Computed values

We ran LDA on a Ge substitutional on As in In4P3As [R3m, rhombohedral] (1 in 4) (remark: doubtful: the moment doesn't fit the electron count, so bands are partly filled on this k-mesh) and found that its total spin magnetic moment of the cell is 0.557 μB and its largest atomic spin magnetic moment is 0.152 μB.